Calculated properties

At the MACE-MPA-0 (machine-learned potential) level, CaMg3Se4 (space group #8) (remark: doubtful: the cell and its end members may not have kept one structure) shows an excess enthalpy over a mechanical mixture of P63mc MgSe and P63mc CaSe of 53.69 meV/atom.